Calculated properties

| Compound | Symmetry | Functional | Minimum first-shell coordination distance d_min of Cl [Å] | Maximum first-shell bond length around chlorine [Å] |
|---|---|---|---|---|
| monoclinic AsFCl2 | Cm | rev-vdW-DF2 | 2.236 | 2.236 |